Formula, Case, Functional, Remark, Result
"amorphous multicomponent oxide with In, Ga and Zn cations in a mole ratio of 3:1:2", "O atom (bonded to 3 In at 2.04 to 2.08 Å), defect-free, quenched sample 3", r2SCAN with semicore states, such values missed their lab check; a learned potential made the glass, C_Q(¹⁷O) 4.14 MHz
"a-InGaZnO4 (low density, 4.75 g/cc)", "O atom (bonded to 1 In, 1 Ga and 1 Zn; 3.51 Å from the defect) at interstitial H (charge -1; as H on metal; nearest metals Ga at 1.6 Å, In at 2.9 Å, Zn at 2.9 Å, In at 3.1 Å and Zn at 3.1 Å)", HSE06 on r2SCAN geometries, such values missed their lab check; a learned potential made the glass; the structure isn't a minimum in HSE06; usually not the lowest form at this charge; includes a lasting rearrangement of the glass, C_Q(¹⁷O) 5.16 MHz
Ga2O3 (amorphous), "O atom (bonded to 3 Ga; 3.69 Å from the defect) at interstitial H (charge +1; as a hydroxyl; nearest metals Ga at 2.3 Å, Ga at 2.3 Å, Ga at 2.8 Å, Ga at 2.8 Å and Ga at 3.2 Å)", LAK on r2SCAN geometries, such values missed their lab check; a learned potential made the glass, C_Q(¹⁷O) 4.58 MHz
amorphous In2O3, "O atom (bonded to 4 In at 2.10 to 2.22 Å), defect-free, quenched sample 3", r2SCAN meta-GGA, such values missed their lab check; a learned potential made the glass, C_Q(¹⁷O) 1.93 MHz; quadrupole asymmetry parameter η 0.13
amorphous Ga-Zn oxide (Ga:Zn = 1:2), "O atom (bonded to 1 Ga and 3 Zn; 2.94 Å from the defect) at an O vacancy holding one H (charge +1; as H on metal; the missing O was bonded to 2 Ga and 1 Zn; nearest metals Ga at 1.7 Å, Zn at 2.9 Å, Ga at 3.0 Å, Zn at 3.4 Å and Zn at 3.4 Å)", LAK on r2SCAN geometries, such values missed their lab check; a learned potential made the glass, C_Q(¹⁷O) 2.71 MHz
"amorphous multicomponent oxide with In, Ga and Zn cations in a mole ratio of 5:1:3", "O atom (bonded to 2 In and 2 Zn; 3.85 Å from the defect) at interstitial H (charge -1; as a hydroxyl; nearest metals Ga at 2.4 Å, In at 2.4 Å, In at 2.7 Å, Ga at 2.9 Å and In at 2.9 Å)", LAK on r2SCAN geometries, "such values missed their lab check; a learned potential made the glass; the structure isn't a minimum in HSE06; metals trap two of the electrons, and in HSE06 such forms are almost never as stable as charge +1; includes a lasting rearrangement of the glass", C_Q(¹⁷O) 1.80 MHz
"amorphous multicomponent oxide with In, Ga and Zn cations in a mole ratio of 4:2:3", "O atom (bonded to 1 In, 1 Ga and 2 Zn at 1.96 to 2.17 Å), defect-free, quenched sample 2", HSE06 on r2SCAN geometries, such values missed their lab check; a learned potential made the glass, C_Q(¹⁷O) 2.38 MHz
"amorphous multicomponent oxide with In, Ga and Zn cations in a mole ratio of 1:4:1", "O atom (bonded to 2 In and 2 Ga; 2.49 Å from the defect) at an O vacancy holding one H (charge -1; as H on metal; the missing O was bonded to 1 In and 2 Ga; nearest metals Ga at 1.4 Å, In at 1.9 Å, Ga at 2.1 Å, In at 3.4 Å and Ga at 3.5 Å)", r2SCAN meta-GGA, "such values missed their lab check; a learned potential made the glass; metals trap two of the electrons, and in HSE06 such forms are almost never as stable as charge +1; the sign means little, as η is near 1", C_Q(¹⁷O) 2.62 MHz; quadrupole asymmetry parameter η 0.92
"amorphous multicomponent oxide with In, Ga and Zn cations in a mole ratio of 1:3:6", "O atom (bonded to 1 Ga and 2 Zn at 1.83 to 1.95 Å), defect-free, quenched sample 2", LAK on r2SCAN geometries, "such values missed their lab check; a learned potential made the glass; the sign means little, as η is near 1", C_Q(¹⁷O) -3.82 MHz
"amorphous multicomponent oxide with In, Ga and Zn cations in a mole ratio of 5:1:6", "O atom (bonded to 1 Ga and 3 Zn at 1.83 to 2.14 Å), defect-free, quenched sample 1", HSE06 on r2SCAN geometries, such values missed their lab check; a learned potential made the glass, C_Q(¹⁷O) -2.79 MHz
"amorphous multicomponent oxide with In, Ga and Zn cations in a mole ratio of 2:2:1", "O atom (bonded to 1 In and 2 Ga at 1.85 to 2.08 Å), defect-free, quenched sample 4", r2SCAN with semicore states, such values missed their lab check; a learned potential made the glass, C_Q(¹⁷O) 2.75 MHz
"amorphous multicomponent oxide with In, Ga and Zn cations in a mole ratio of 1:1:4", "O atom (bonded to 1 In, 1 Ga and 1 Zn; 2.91 Å from the defect) at interstitial H (charge -1; as H on metal; nearest metals Ga at 1.5 Å, Ga at 2.3 Å, Zn at 2.5 Å, Zn at 3.0 Å and Ga at 3.1 Å)", r2SCAN meta-GGA, such values missed their lab check; a learned potential made the glass; usually not the lowest form at this charge, C_Q(¹⁷O) 5.81 MHz; quadrupole asymmetry parameter η 0.18
amorphous In-Ga-Zn oxide (In:Ga:Zn = 1:3:2), "O atom (bonded to 2 In and 2 Ga at 1.83 to 2.30 Å), defect-free, quenched sample 5", LAK on r2SCAN geometries, such values missed their lab check; a learned potential made the glass, C_Q(¹⁷O) 1.44 MHz
"amorphous multicomponent oxide with In, Ga and Zn cations in a mole ratio of 2:1:2", "O atom (bonded to 3 In and 1 Zn; 2.89 Å from the defect) at an O vacancy holding two H (charge 0; as two H on metals; the missing O was bonded to 2 In and 2 Zn; nearest metals In at 2.2 Å, In at 2.2 Å, Zn at 2.6 Å, Zn at 3.1 Å and In at 3.7 Å)", r2SCAN meta-GGA, such values missed their lab check; a learned potential made the glass, C_Q(¹⁷O) -3.37 MHz; quadrupole asymmetry parameter η 0.74
amorphous In-Ga-Zn oxide (In:Ga:Zn = 3:1:1), "O atom (bonded to 1 In and 2 Ga; 1.65 Å from the defect) at an O vacancy holding two H (charge +2; as one H on metal and a hydroxyl; the missing O was bonded to 3 In and 1 Ga; nearest metals Ga at 1.7 Å, In at 2.3 Å, In at 2.6 Å, In at 2.9 Å and In at 3.3 Å)", r2SCAN meta-GGA, such values missed their lab check; a learned potential made the glass, C_Q(¹⁷O) 3.72 MHz; quadrupole asymmetry parameter η 0.25
"amorphous multicomponent oxide with In, Ga and Zn cations in a mole ratio of 1:1:2", "O atom (bonded to 1 In, 1 Ga and 1 Zn at 1.81 to 2.12 Å), defect-free, quenched sample 4", HSE06 on r2SCAN geometries, such values missed their lab check; a learned potential made the glass, C_Q(¹⁷O) 3.86 MHz
"amorphous multicomponent oxide with In, Ga and Zn cations in a mole ratio of 4:1:1", "O atom (bonded to 3 In at 2.13 to 2.21 Å), defect-free, quenched sample 1", r2SCAN with semicore states, such values missed their lab check; a learned potential made the glass, C_Q(¹⁷O) 3.45 MHz
"amorphous multicomponent oxide with In, Ga and Zn cations in a mole ratio of 10:1:1", "O atom (bonded to 4 In; 3.84 Å from the defect) at an O vacancy (charge +2; the missing O was bonded to 2 In and 1 Ga; nearest metals In at 2.0 Å, In at 2.2 Å, Ga at 2.3 Å, In at 3.6 Å and Zn at 3.8 Å)", LAK on r2SCAN geometries, such values missed their lab check; a learned potential made the glass; includes a lasting rearrangement of the glass, C_Q(¹⁷O) 1.54 MHz
amorphous ternary oxide containing indium and gallium in a mole ratio of 1 to 2, "O atom (bonded to 1 In and 2 Ga; 3.27 Å from the defect) at interstitial H (charge +1; as a hydroxyl; nearest metals Ga at 2.5 Å, Ga at 2.5 Å, Ga at 2.7 Å, Ga at 3.3 Å and Ga at 3.5 Å)", LAK on r2SCAN geometries, such values missed their lab check; a learned potential made the glass, C_Q(¹⁷O) 4.70 MHz
amorphous In-Ga-Zn oxide (In:Ga:Zn = 2:1:1), "O atom (bonded to 1 In, 1 Ga and 2 Zn; 3.73 Å from the defect) at interstitial H (charge -1; as a hydroxyl; nearest metals Ga at 2.4 Å, In at 2.7 Å, In at 2.9 Å, Zn at 2.9 Å and In at 3.1 Å)", HSE06 on r2SCAN geometries, "such values missed their lab check; a learned potential made the glass; the structure isn't a minimum in HSE06; it may ionize in a larger cell; metals trap two of the electrons, and in HSE06 such forms are almost never as stable as charge +1; includes a lasting rearrangement of the glass", C_Q(¹⁷O) 2.95 MHz